DFT results

Q: What does hybrid DFT (HSE06) give for monoclinic Ba2GeO2S2 (P2_1/m)?
A: The cell volume per atom is 23 A^3/atom.

Q: What does vdW-DF2 give for Cu2O (Pn-3m)?
A: The computed smallest direct gap is 0.754 eV.
Measurements on Cu2O (Pn-3m) find a band gap of 2.1 eV (cuprite).

Q: What does DFT (r2SCAN) give for the point defect Ir(Pt) in orthorhombic PtHfSi (Pnma) (1-in-8 replacement)?
A: The unit cell dimension a is 6.558 Å, the lattice parameter b is 3.881 Å, the c-axis lattice parameter is 7.522 Å, the average nearest-neighbor distance at the 12-coordinate dopant site is 2.805 Å and the per-atom volume change ΔV/V_0 is -0.281 %.

Task: estimate the DFT (r2SCAN) result for trigonal Mn4NbTi (P-3m1).
Answer: mean separation ⟨d⟩ between titanium and its 16 closest neighbors 2.803 Å

Task: estimate the hybrid DFT (HSE06) result for tetragonal CoRuCaAs2(100) (I-4m2) (5.9 Å thick film).
Answer: electronic DOS in a window of about ±0.2 eV centered on the Fermi energy 0.408 states/eV per atom

Task: estimate the SevenNet-l3i5 (machine-learned potential) result for orthorhombic AlNiLaMg(110) (Cmc2_1) (11.9 Å thick film).
Answer: surface energy γ 0.9 J/m2

Task: estimate the r2SCAN+SOC result for the (100) surface of BaPt4Si4 (I4/m) (16.9 Å film).
Answer: electronic DOS in a window of about ±0.2 eV centered on the Fermi energy 0.300 states/eV per atom

Task: estimate the DFT (PBEsol) result for the (101) surface of V2MoO6 (P42/mnm) (8.1 Å film).
Answer: nearest-neighbor distance averaged over all atoms 1.806 Å, slab thickness d between the centres of the outermost atoms 7.736 Å and separation of the closest pair of atoms 1.725 Å

Task: estimate the hybrid DFT (HSE06) result for trigonal Zn3Cu2Ni(10-10) (P-3m1) (7.1 Å thick film).
Answer: computed energy band gap 0.0 eV

Task: estimate the SCAN result for monoclinic MgSiPAs(010) (Cc) (8.3 Å thick film) (remark: doubtful: it includes the strain energy of another functional's geometry).
Answer: surface energy γ 0.9 J/m2

Task: estimate the r2SCAN+SOC result for Sb substituting for Ge (site 4 of 12) in SnGe6Si (Cm) (1 in 36) (remark: doubtful: it includes the strain energy of another functional's geometry).
Answer: ΔE_sub 0.9 eV

Task: estimate the r2SCAN+rVV10 result for VFeCo4B8 (C2/m) (remark: doubtful: it includes the strain energy of another functional's geometry).
Answer: heat of formation -0.4 eV/atom

Q: What does hybrid DFT (HSE06) give for a (10-10) film of Y3PTe2 (around 11 Å in thickness, indices relative to the ordered structure's axes)?
A: The electronic DOS in a window of about ±0.2 eV centered on the Fermi energy is 0.444 states/eV per atom.

Task: estimate the DFT (r2SCAN) result for triclinic ordered Mg0.5Zn0.5Pb3S4 (P-1).
Answer: m_h* (harmonic average over directions) 0.237 m₀

Task: estimate the r2SCAN+D3(BJ) result for the point defect F(O) (3-fold site) in monoclinic ZrScSr2O6 (C2/m) (1-in-18 replacement).
Answer: electronic DOS in a window of about ±0.4 eV centered on the Fermi energy 0.713 states/eV per atom

Q: What does PET-MAD-S 1.6 (machine-learned potential) give for orthorhombic ordered Ta0.5Nb0.5W0.5Mo0.5 (Cmmm)?
A: The cell volume per atom is 17 A^3/atom.

Task: estimate the DFT (r2SCAN) result for monoclinic Pd2Co3Fe2 (C2/m) (remark: doubtful: it includes the strain energy of another functional's geometry).
Answer: heat of formation 0.0 eV/atom

Q: What does hybrid DFT (HSE06) give for the point defect S(Se) in orthorhombic AlCuSeTe (I2_12_12_1) (1-in-8 replacement)?
A: The computed largest energy gap near the Fermi level is 1.828 eV and the computed energy gap between occupied and unoccupied states is 1.828 eV.

Task: estimate the r2SCAN+D3(BJ) result for monoclinic Mg2C3(100) (C2/m) (14.0 Å thick film).
Answer: conduction band minimum below the vacuum level 3.0 eV

Q: What does SevenNet-0 (machine-learned potential) give for tetragonal Cr2La2CSi2 (I4/mmm)?
A: The bulk modulus B is 55 GPa.

Q: What does DFT (r2SCAN) give for orthorhombic Au3Rh2NiAg6 (Cmmm)?
A: The cell volume per atom is 16 A^3/atom.

Task: estimate the HSEsol+SOC result for anti-K2NiF4-type K4OBr2(100) (7.7 Å thick film).
Answer: VBM depth below vacuum 3.5 eV

Q: What does DFT (PBEsol) give for tetragonal FeRu2Nb (P4/mmm)?
A: The magnetic moment per atom is 1.0 Bohr magnetons per atom.

Q: What does BEEF-vdW give for the (101) surface of Sc5Co4Pd (P4/mmm) (9.1 Å film)?
A: The electronic DOS in a window of about ±0.2 eV centered on the Fermi energy is 0.851 states/eV per atom.

Task: estimate the DFT (PBEsol) result for the point defect V(Sn)^{0} (site 2 of 3) in triclinic ordered Sn0.5Ge0.5 (P-1) (24 atoms per supercell).
Answer: electronic DOS in a window of about ±0.4 eV centered on the Fermi energy 0.178 states/eV per atom

Q: What does DFT (PBEsol) give for monoclinic ZnTlCl3(001) (C2/m) (14.6 Å thick film)?
A: The VBM depth below vacuum is 6.9 eV.

Q: What does DFT (r2SCAN) give for the point defect Fe(Rh) in cubic RhIr6Ti (Fm-3m) (1-in-4 replacement) (remark: doubtful)?
A: The ΔE_sub is -0.1 eV.

Q: What does PET-OMAD-S (machine-learned potential) give for tetragonal Pd8Pt(001) (I4/mmm) (7.8 Å thick film)?
A: The surface energy γ is 1.8 J/m2.

Task: estimate the hybrid DFT (HSE06) result for a neutral Na vacancy in Na3PoF (Pm-3m) (40-atom cell, from the pure elements) (remark: doubtful: it includes the strain energy of another functional's geometry).
Answer: formation enthalpy 2.5 eV

Q: What does revPBE0 give for Ge3SnSiC3 (Cm)?
A: The computed energy band gap is 1.3 eV.

Task: estimate the optB86b-vdW result for the point defect S(O) (site 3 of 3) in rhombohedral Cr2Ta2O11 (R-3m) (1-in-22 replacement) (remark: doubtful: it includes the strain energy of another functional's geometry).
Answer: ΔE_sub 2.3 eV

Q: What does DFT (r2SCAN) give for the point defect Ga(As)^{0} (site 2 of 3) in orthorhombic ordered GaP0.125As0.875 (Fmm2) (32 atoms per supercell)?
A: The computed largest energy gap near the Fermi level is 0.596 eV and the computed energy gap between occupied and unoccupied states is 0.000 eV.